Computed values

Interstitial Ru in wurtzite GaN (P63mc) (charge +2, atom: N with 4 Ga at 1.98 to 2.06 Å and 1 Ru at 2.25 Å, 2.2 Å from the defect) was studied in HSE06 ΔSCF on r²SCAN geometries (remark: such values missed their lab check), where its N 1s binding energy shift with respect to the pristine bulk equals 1.23 eV. a-InGaZnO4 containing one V_O (cooling rate = 3 K/ps) (model 4 (168 atoms/cell)) was studied in HSE06 + transition-state theory with r²SCAN prefactors (remark: a learned potential made the glass; not checked against measurements), where its log₁₀ Dq (cm² s⁻¹), q = +2, at 100 °C equals -29.3, its log₁₀ Dq (cm² s⁻¹), q = +2, at 200 °C equals -23.1, its log₁₀ Dq (cm² s⁻¹), q = +2, at 300 °C equals -19.0 and its log₁₀ Dq (cm² s⁻¹), q = +2, at 400 °C equals -16.2. Within DFT-r2SCAN, an In atom (bonded to 6 O; 3.81 Å from the defect) at an O vacancy (charge 0; the missing O was bonded to 1 In and 3 Zn; nearest metals In at 1.3 Å, Zn at 1.7 Å, Zn at 2.4 Å, Zn at 2.6 Å and Zn at 3.5 Å) in a-InZnO (In:Zn = 1:2) (remark: such values missed their lab check, which had only other elements; a learned potential made the glass) is found to have a C_Q (e²qQ/h) of ¹¹⁵In of -169 MHz and an asymmetry parameter η of the electric field gradient tensor of 0.59. HfPtSi (Pnma) (r2SCAN structure, axes b < a < c) was studied in r²SCAN + SOC (remark: its Fermi surface is small, so slight doping could change this greatly), where its mean Fermi velocity vF equals 3.20 ×10⁵ m/s. Within binary-encounter-Bethe (BEB) theory on Hartree-Fock orbitals with an ωB97M-V threshold, gaseous Ge(vinyl)3 (name: trivinylgermanium) (remark: not checked against measurements) is found to have a Maxwellian electron-impact ionization rate coefficient at Te = 2 eV of 1e-15 m³/s, a Maxwellian electron-impact ionization rate coefficient at Te = 3 eV of 5.8e-15 m³/s, a Maxwellian electron-impact ionization rate coefficient at Te = 5 eV of 3e-14 m³/s and a Maxwellian electron-impact ionization rate coefficient at Te = 10 eV of 1.4e-13 m³/s. N2* dissociation to 2 N* on W(110) was studied in rev-vdW-DF2 (remark: this method missed its lab check), where its forward activation barrier from the adsorbed reactant equals 0.35 eV and its ETS − E(gas-phase reactant) equals -1.35 eV. Off-center Cu_Zr in Si2Zr (Cmcm, #63) was studied in RPBE + defect scattering theory (remark: not checked against measurements), where its Tr(Δρ0)/(3c) (c → 0) equals 37.0 μΩ cm per at.%. an isolated system of one neutral helium atom and one neutral iodine atom (lowest electronic state found, relative to the separated-atom limit) was studied in scalar-relativistic r²SCAN (remark: not checked against measurements), where its pair potential V(r) at r = 0.1 Å equals 7090.7 eV, its pair potential V(r) at r = 0.125 Å equals 4906.0 eV, its pair potential V(r) at r = 0.15 Å equals 3590.2 eV, its pair potential V(r) at r = 0.2 Å equals 2148.8 eV, its pair potential V(r) at r = 0.25 Å equals 1384.0 eV and its pair potential V(r) at r = 0.3 Å equals 925.7 eV. the gas-phase ion-pair formation e⁻ + AsH2(NHMe) → AsH(NHMe)⁺ + H⁻ + e⁻ was studied in r²SCAN-D4//ωB97X-D3(BJ) (remark: not checked against measurements), where its thermochemical threshold at 0 K equals 9.20 eV. Cu4InMg (F-43m, #216) (r²SCAN geometry) was studied in DFT-r2SCAN, where its product of bulk resistivity and electron mean free path, ρ₀λ, for constant mean free path equals 8.60 ×10⁻¹⁶ Ω m². Within LAK ΔSCF on r²SCAN geometries, an O atom (bonded to 1 Al at 2.14 Å, 2 Ti at 2.19 to 2.42 Å and 2 Hf at 2.20 to 2.32 Å; bonded to the added Al; 1.4 Å outside the electrode's outer plane that the polarization points towards) at Al on Ti's site (in the electrode's outer plane that the polarization points towards) in a stack of orthorhombic Hf0.5Zr0.5O2 between TiN(111) electrodes with 5.6 more O per nm² (remark: atoms' shifts narrowly missed their lab check; one small model of the interface; the oxide has a head-to-head domain wall; the shift's zero is unsure by a few tenths of an eV) is found to have a core-level O 1s binding-energy shift (relative to the mean line 3 to 5.5 Å from the metal in the orthorhombic Hf0.5Zr0.5O2 without the defect) of 0.18 eV. Al on N's site in a stack of monoclinic HfO2(010) between TiN(001) electrodes with 7.5 more O per nm² (in the electrode's outer plane at interface 1, at a site bonded to 5 Ti, 9.4×10¹³ per cm²) was studied in DFT-HSE06 (remark: one site in one model; the defect moves or rebonds away from this site; includes another atom's leaving its site), where its Bader effective charge of the Al atom (negative = electrons gained) equals 2.53 e.